Simulation summary

With r2SCAN, we obtain for CaMg4In2 (space group P42/mnm) a Vzz at the Ca nucleus of -0.56 ×10²¹ V/m², an EFG asymmetry parameter η at the Ca site of 0.67, an absolute value of eQV_zz/h at the calcium nucleus of 0.556 MHz, a highest Ca NQR frequency of 0.113 MHz, a Vzz at the Mg nucleus of 1.01 ×10²¹ V/m² and an EFG asymmetry parameter η at the Mg site of 0.01.

Calculations on Ac2TiN3H (space group Immm) with r2SCAN yield a Vzz at the Ac nucleus of 7.32 ×10²¹ V/m², an EFG asymmetry parameter η at the Ac site of 0.74, a Vzz at the Ti nucleus of 12.9 ×10²¹ V/m², an EFG asymmetry parameter η at the Ti site of 0.02, an absolute value of eQV_zz/h at the titanium nucleus of 76.7 MHz and a highest Ti NQR frequency of 16.4 MHz.